Calculated properties

1. In4SOTe4 in Imm2, no. 44: DFT-PBEsol highest Gamma-point phonon wavenumber of the calculated cell 651.4 cm⁻¹
2. Ti3ReAu2 in P4/mmm, no. 123: PBEsol+SOC net spin moment 0.1 μB/atom